Within r2SCAN on HSE06 geometries, an Al_Zr-F_O pair in ordered Hf0.5Zr0.5O2 (space group Pc, monoclinic) (polar orthorhombic phase, Hf and Zr in alternate (001) planes, charge -1, spin 1/2, on the O site with 1 Hf and 2 Zr at a mean 2.11 Å, about C1 symmetry, nucleus: Zr with 7 O at 2.06 to 2.29 Å, 3.49 Å from the atom with the most spin) (remark: hardly checked against measurements for such a metal; the orbital term is left out, and may be large; the isotropic part lacks core polarization; in a test radical the isotropic part was over 25% off the all-electron value) is found to have an anisotropic component (A∥ − A_iso)/2 of the ⁹¹Zr hyperfine tensor of -2.06 MHz. Within PBEsol on HSE06 geometries, a F_O-Y_Zr pair in monoclinic zirconia (space group P21/c, monoclinic) (charge -1, spin 1/2, on the O site with 3 Zr at a mean 2.09 Å, about C1 symmetry, nucleus: Zr with 7 O at 2.05 to 2.29 Å, 5.71 Å from the atom with the most spin) (remark: hardly checked against measurements for such a metal; the orbital term is left out, and may be large; the isotropic part lacks core polarization) is found to have an anisotropic component (A∥ − A_iso)/2 of the ⁹¹Zr hyperfine tensor of 0.66 MHz.